| Crystal | Space group | System | Functional | Volume [Å³ per atom] |
|---|---|---|---|---|
| copper oxyselenite | C2/m | - | r²SCAN | 14.6 |
| ScNb<sub>2</sub>B<sub>4</sub> | Immm | - | r²SCAN | 10.7 |
| Co<sub>2</sub>VO<sub>4</sub> | R3m | - | r²SCAN | 10.3 |
| HfZrO2F4 | C2 | no spin | r²SCAN | 12.9 |